Rh6NbTa (space group P4/mmm, #123), -4.5% biaxial strain in the (001) plane | r²SCAN | power reflection coefficient at 589 nm: 61.86 % | imaginary part of the refractive index at 589 nm: 4.044 | n at 193 nm: 0.872 | imaginary part of the refractive index at 193 nm: 2.603
Ga2Ca3O6 (space group I4/mmm, #139), -2% uniaxial strain along [100] | GW (G0W0@PBE) | power reflection coefficient at 589 nm: 9.411 % | n at 589 nm: 1.885 | imaginary part of the refractive index at 589 nm: 0.000 | n at 193 nm: 2.190 | imaginary part of the refractive index at 193 nm: 0.237
Ti2FeSi2 (space group C2/m, #12), -3% biaxial strain in the (001) plane | r²SCAN+rVV10 | power reflection coefficient at 589 nm: 53.88 % | n at 589 nm: 3.353 | imaginary part of the refractive index at 589 nm: 3.184 | n at 193 nm: 2.031 | imaginary part of the refractive index at 193 nm: 2.073
IrNb (space group Pmma, #51) | rVV10 | power reflection coefficient at 589 nm: 59.18 % | n at 589 nm: 3.989 | imaginary part of the refractive index at 589 nm: 3.768 | n at 193 nm: 1.010 | imaginary part of the refractive index at 193 nm: 2.634
AlIrZrBe (space group P-42m, #111) | r²SCAN | power reflection coefficient at 589 nm: 48.22 % | n at 589 nm: 4.251 | imaginary part of the refractive index at 589 nm: 2.295 | n at 193 nm: 1.733 | imaginary part of the refractive index at 193 nm: 2.599
Ti3Nb3Au2 (space group R32) | MS0 | power reflection coefficient at 589 nm: 68.24 % | n at 589 nm: 2.823 | imaginary part of the refractive index at 589 nm: 4.575 | n at 193 nm: 1.435 | imaginary part of the refractive index at 193 nm: 2.371
V3B2 (space group P4/mbm, #127), +1.6% biaxial strain in the (001) plane, other dimensions held | SCAN | power reflection coefficient at 589 nm: 53.68 % | n at 589 nm: 3.607 | imaginary part of the refractive index at 589 nm: 3.150 | n at 193 nm: 1.610 | imaginary part of the refractive index at 193 nm: 2.542
Cs2GeClBr3 (space group Immm, #71) | PBEsol (remark: doubtful) | power reflection coefficient at 589 nm: 17.53 % | imaginary part of the refractive index at 589 nm: 0.263